First-principles data

B3LYP-D4/C-PCM gives the first transition state in the aqueous oxidation of the Si-H bond of Si(SiH3)3-H (a cluster model of silicon) by ClO⁻ (3 further explicit waters, etchant at 1 mol/L, multistep oxidation; at this point: Si-O forms) a d(Si–H) for the bond to the leaving group of 1.533 angstrom, an imaginary frequency (absolute value) of 69 cm⁻¹, a Si-O distance (forming bond) of 2.397 angstrom and a bond angle between the attacking and departing groups of 176 deg.
B3LYP-D4/C-PCM predicts that the first transition state in the aqueous cleavage of the Si-H bond of Si(OSiH3)(SiH3)(OH)-H (a cluster model of silicon with oxygen) by OH⁻ (3 further explicit waters, etchant at 1 mol/L, associative path; at this point: Si-O forms and 2 H transfers) has a d(Si–H) for the bond to the leaving group of 1.482 angstrom, an imaginary frequency (absolute value) of 583 cm⁻¹, a Si-O distance (forming bond) of 2.958 angstrom and a bond angle between the attacking and departing groups of 73 deg.
ωB97X-D3(BJ) gives gaseous SiHBrI2 (name: bromodiiodosilane) a Si–H distance of 1.469 angstrom, a Si–Br distance of 2.195 angstrom, a center-to-ligand Si-I separation of 2.399 angstrom, a Br–Si–H angle of 108 deg, a Br–Si–I angle of 110 deg and a H–Si–I angle of 109 deg.
ωB97X-D3(BJ) gives the TS for the homogeneous vapor-phase exchange of ligands that converts RhH(CO)4 and SiH2Cl2 into RhCl(CO)4 and SiH3Cl (on the singlet potential energy surface) a Si-H distance (forming bond) of 1.49 angstrom and a BO_Mayer(Si–H) of the forming bond of 0.81.
B3LYP-D4/C-PCM gives the second transition state in the aqueous cleavage of the Si-H bond of SiF3-H by OH⁻ (3 further explicit waters, etchant at 1 mol/L, associative path; at this point: Si-O forms, Si-H breaks and 3 H transfers) a d(Si–H) for the bond to the leaving group of 1.634 angstrom, an imaginary frequency (absolute value) of 607 cm⁻¹, a Si-O distance (forming bond) of 1.768 angstrom and a bond angle between the attacking and departing groups of 91 deg.
ωB97X-D3(BJ) predicts that the gas-phase ligand exchange SiH2Cl2 + SiH2Cl2 → SiHCl3 + SiH3Cl has a Si-H distance (reacting bond in the reactant) of 1.47 Å, a Si-H Mayer bond order (reacting bond in the reactant) of 0.94, a Si-Cl distance (reacting bond in the reactant) of 2.04 Å, a Si-Cl Mayer bond order (reacting bond in the reactant) of 1.18 and a Hirshfeld charge on the Si in the reactant of 0.35 e.
ωB97X-D3(BJ) predicts that SiHCl3 + HCl → SiCl4 + H2 (gas-phase protonolysis) has a Si–H interatomic distance for the bond that reacts in the first reactant of 1.47 angstrom, a Mayer's bond order for the reacting silicon-hydrogen bond in the first-listed reactant of 0.94, a Hirshfeld atomic charge on silicon in reactant 1 of 0.35 e, a d(H–Cl) of the reacting bond in the second reactant of 1.28 angstrom and a BO_Mayer(H–Cl) of the reacting bond in reactant 2 of 0.99.
ωB97X-D3(BJ) predicts that SiH2I2 + Si2H6 → SiH3SiHI2 + SiH4 (silylation, gas phase) has a Si–H interatomic distance for the bond that reacts in the first reactant of 1.48 angstrom, a Mayer's bond order for the reacting silicon-hydrogen bond in the first-listed reactant of 0.94, a Hirshfeld atomic charge on silicon in reactant 1 of 0.24 e, a reactive silicon–silicon bond length in the second reactant of 2.33 angstrom, a Mayer bond order of the reacting Si–Si bond in the second reactant of 0.95 and a partial atomic charge (Hirshfeld) on the reacting silicon of the second reactant of 0.2 e.
B3LYP-D4/C-PCM gives the second transition state in the aqueous cleavage of the Si-H bond of SiH2F-H by OH⁻ (3 further explicit waters, etchant at 1 mol/L, associative path; at this point: Si-H breaks and 2 H transfers) a d(Si–H) for the bond to the leaving group of 1.960 angstrom and an imaginary frequency (absolute value) of 920 cm⁻¹.
ωB97X-D3(BJ) gives gaseous SiHFBr2⁺ (doublet, cation of: dibromofluorosilane) a Si–H distance of 1.457 angstrom, a Si–F distance of 1.556 angstrom, a center-to-ligand Si-Br separation of 2.226 angstrom, a θ_Br-Si-Br of 81 deg, a Br–Si–F angle of 112 deg and a θ_min(Br–Si–H) of 115 deg.
ωB97X-D3(BJ) predicts that gaseous SiH2(OEt)⁺ (singlet, cation of: ethoxodihydridosilicon) has a center-to-ligand Si-H separation of 1.463 angstrom, a Si–O distance of 1.553 angstrom, a θ_H-Si-H of 123 deg, a θ_min(H–Si–O) of 115 deg and a maximum H-Si-O angle of 122 deg.
ωB97X-D3(BJ) predicts that the vapor-phase conversion of Ir(acac)(CO) into IrH(SiH3)(acac)(CO) by oxidative addition of SiH4 (acac: acetylacetonate) has a r_Si–H (broken bond, product geometry) of 2.22 angstrom, a Mayer bond order between the formerly bonded Si and H atoms in the product of 0.16, an Ir–Si internuclear separation for the product's new bond of 2.30 angstrom, a Mayer's bond order for the new iridium-silicon bond in the reaction product of 1.06, an Ir–H internuclear separation for the product's new bond of 1.58 angstrom and a Mayer's bond order for the new iridium-hydrogen bond in the reaction product of 0.81.
B3LYP-D4/C-PCM predicts that aqueous Si-H on the dimer of a nine-atom cage cut from Si(100) and capped with H (prior to attack on the bond marked by the dash) has a d(Si–H) for the bond to the leaving group of 1.489 angstrom.
B3LYP-D4/C-PCM gives the first transition state in the aqueous cleavage of the Si-H bond of Si(SiH3)(OH)2-H (a cluster model of silicon) by OH⁻ (3 further explicit waters, etchant at 1 mol/L, associative path; at this point: Si-O forms) a d(Si–H) for the bond to the leaving group of 1.504 angstrom, an imaginary frequency (absolute value) of 150 cm⁻¹, a Si-O distance (forming bond) of 2.412 angstrom and a bond angle between the attacking and departing groups of 177 deg.
B3LYP-D4/C-PCM gives the first transition state in the aqueous cleavage of the Si-H bond of Si(OH)F2-H by HF (3 further explicit waters, etchant at 1 mol/L, associative path; at this point: Si-F forms and H transfer) a d(Si–H) for the bond to the leaving group of 1.456 angstrom, an imaginary frequency (absolute value) of 210 cm⁻¹, a Si-F distance (forming bond) of 2.316 angstrom and a bond angle between the attacking and departing groups of 74 deg.
B3LYP-D4/C-PCM gives the second transition state in the aqueous cleavage of the Si-H bond of Si(SiH3)3-H (a cluster model of silicon) by NH3 (3 further explicit waters, etchant at 1 mol/L, direct path with no adduct; at this point: H transfer) a d(Si–H) for the bond to the leaving group of 3.506 angstrom and an imaginary frequency (absolute value) of 645 cm⁻¹.